At the Boltzmann equation in r²SCAN, with Be's mass set to 65.4 level, SnBeCu2Te4 in I-4 (temperature: 300, mass of: Be, mass: 65.4) shows a κl,avg (300 K, BTE, r2SCAN, mass of one element modified) of 8.45 W/m-K, a lattice thermal conductivity along the most conductive direction at room temperature (BTE, r2SCAN, atomic mass of one element changed) of 8.87 W/m-K, a r2SCAN BTE phonon thermal conductivity κph in the direction of poorest heat conduction at room temperature, with one element assigned a different mass of 7.63 W/m-K, a κ_lat anisotropy ratio (max/min) at room temperature from the r2SCAN phonon BTE with mass substitution on a single element of 1.16, an isotopically pure average lattice thermal conductivity at room temperature (r2SCAN, BTE, one element's mass changed) of 8.62 W/m-K and a r²SCAN BTE mode-averaged phonon linewidth normalized by frequency at room temperature with mass substitution on one element of 1.04 %.
According to r2SCAN, MgCu2SiSe2S2 in Pmn2_1 has a static dielectric constant of 8.6.
At the r2SCAN level, the TiHf4N4(310) surface in I4/m shows a WF of 2.69 eV.
According to r²SCAN, for the best-conducting or the mean polarisation, Ta2NbMoTe8 in Pm (remark: above a zero of ε1 at 1.33 eV that is too damped to count) has an energy ħω_pl of the lowest plasma resonance (highest-conductivity or mean polarisation) of 18.81 eV.